crystal & symmetry & system & theory & result & expt. \\
\hline
intermetallic YNiBi & Pnma & - & r²SCAN & calculated band gap 0.00 eV & - \\
potassium niobium arsenide (KNbAs2) & C2/c & - & HSE06 with spin-orbit coupling & excess of the least direct gap over the band gap by HSE06 with spin-orbit coupling 0.12 eV; narrowing of HSE06's band gap by spin-orbit coupling 0.00 eV & - \\
BiCoGeO5 & Pbam & - & r2SCAN+U+rVV10 & formation energy -1.50 eV per atom & - \\
scandium molybdenum oxide (Sc2MoO6) & C2/c & non-spin-polarized & r²SCAN & volume 11.1 Å³ per atom & - \\
magnesium tin oxide (MgSnO) & Pmmm & - & r2SCAN+rVV10 & density 5.82 g/cm³; energy above competing phases 57 meV/atom; cohesive energy 4.67 eV/atom; states at Fermi level 0.15 per eV per atom & - \\
B2O3 & I213 & - & r2SCAN+rVV10 & shear modulus 1 GPa; Young's modulus 1 GPa & B2O3 (amorphous): shear modulus 6.4 GPa (solid-like (unrelaxed) modulus of the glass), Young's modulus 17.4 GPa (293 K) \\
Ge1 Li1 Te2 & R-3m & - & r2SCAN+rVV10 & volume 24.5 Å³ per atom & - \\
Ge4 Hf1 Mn1 Ni1 Zn2 & P3m1 & - & r²SCAN & formation energy -0.26 eV per atom & - \\
S5 Te1 & C2 & - & HSE06 & calculated least direct gap 2.38 eV & - \\
CaCuAs & P63/mmc & - & HSE06 & calculated band gap 0.51 eV & - \\
lanthanum ruthenium hydride (LaRuH6) & P2/c & (010) facet & r²SCAN & surface energy 0.28 J/m² & - \\
lanthanum manganese nitride (La3Mn2N5) & Immm & - & r²SCAN & largest atomic moment 2.89 μB; magnetisation 0.00 T; size of the spin polarisation at Fermi level 0.00 %; lead of parallel spins over the best other order -182 meV per magnetic atom & - \\
τ-manganese aluminum & P4/mmm & - & r²SCAN & density 4.90 g/cm³; energy above competing phases -66 meV/atom; cohesive energy 3.74 eV/atom; states at Fermi level 0.36 per eV per atom & MnAl (τ (L1_0), P4/mmm): density 5.2 g/cm³ \\
F1 I3 N2 O2 Y2 Zr2 & P2_1/m & - & diffusion Monte Carlo on cohesion (with LDA's fixed nodes, against r2SCAN+rVV10) & correction by diffusion Monte Carlo to the cohesive energy -0.04 eV per atom & - \\
iridium molybdenum oxide (Ir2MoO7) & P2_1/c & - & r2SCAN+rVV10 & formation energy -1.37 eV per atom & - \\
barium molybdenum tin arsenide (Ba2MoSnAs4) & P-1 & - & r²SCAN & volume 28.9 Å³ per atom & - \\